{"formula": "monoclinic CoRhNi₄Al₈", "sg": "No. 10", "xc": "PET-OMat-S (machine-learned potential)", "shear modulus (Hill average) [GPa]": 87.37, "Young's modulus (Hill average) [GPa]": 216.3, "highest zone-centre vibration of the computed cell [cm⁻¹]": 395.0, "energy of mixing from CoNi2Al4 and RhNi2Al4 in the R-3m structure [meV/atom]": 2.211, "Poisson's ratio (Hill average)": 0.238, "longitudinal speed of sound in a polycrystal [km/s]": 6.859}
{"formula": "orthorhombic AuGaS₂", "sg": "No. 72", "xc": "HSE06+D3", "shear modulus (Hill average) [GPa]": 14.99, "Young's modulus (Hill average) [GPa]": 37.49, "Poisson's ratio (Hill average)": 0.251}
{"formula": "ScCu4P2", "sg": "R-3m", "xc": "MACE-MPA-0 (machine-learned potential)", "shear modulus (Hill average) [GPa]": 23.07, "Young's modulus (Hill average) [GPa]": 64.83, "elastic constant C11 [GPa]": 195.3, "elastic constant C12 [GPa]": 129.6, "elastic constant C13 [GPa]": 65.14, "elastic constant C33 [GPa]": 147.8}
{"formula": "rhombohedral MnNi₃TeSe₃", "sg": "No. 160", "xc": "MACE-MPA-0 (machine-learned potential)", "shear modulus (Hill average) [GPa]": 16.52, "Young's modulus (Hill average) [GPa]": 43.31, "highest zone-centre vibration of the computed cell [cm⁻¹]": 283.3, "energy of mixing from MnNi3Se4 and MnNi3Te4 in the P-43m structure [meV/atom]": 2.058, "Poisson's ratio (Hill average)": 0.310, "longitudinal speed of sound in a polycrystal [km/s]": 3.125}
{"formula": "BSi2P", "sg": "I-42d", "xc": "GGA-PBEsol", "shear modulus (Hill average) [GPa]": 96.39, "Young's modulus (Hill average) [GPa]": 229.5, "elastic constant C11 [GPa]": 221.5, "elastic constant C12 [GPa]": 75.52, "elastic constant C13 [GPa]": 74.71, "elastic constant C33 [GPa]": 219.3}
{"formula": "monoclinic ordered Y₄CSe₁.₅S₀.₅", "sg": "No. 12", "xc": "PET-OMAD-S (machine-learned potential)", "shear modulus (Hill average) [GPa]": 38.87, "Young's modulus (Hill average) [GPa]": 97.81, "highest zone-centre vibration of the computed cell [cm⁻¹]": 430.7, "energy of mixing from Y4CS2 and Y4CSe2 in the Cmmm structure [meV/atom]": 3.483, "Poisson's ratio (Hill average)": 0.258, "longitudinal speed of sound in a polycrystal [km/s]": 4.877}
{"formula": "monoclinic Ba₂InPbP", "sg": "No. 11", "xc": "PET-MAD-S 1.6 (machine-learned potential)", "shear modulus (Hill average) [GPa]": 13.98, "Young's modulus (Hill average) [GPa]": 35.65, "Poisson's ratio (Hill average)": 0.275, "longitudinal speed of sound in a polycrystal [km/s]": 2.858, "transverse speed of sound in a polycrystal [km/s]": 1.592, "elastic Debye temperature [K]": 157.3}
{"formula": "RbMgIrCl6", "sg": "P312", "xc": "GGA-PBEsol", "shear modulus (Hill average) [GPa]": 8.94, "Young's modulus (Hill average) [GPa]": 23.31, "elastic constant C11 [GPa]": 40.82, "elastic constant C12 [GPa]": 16.13, "elastic constant C13 [GPa]": 12.26}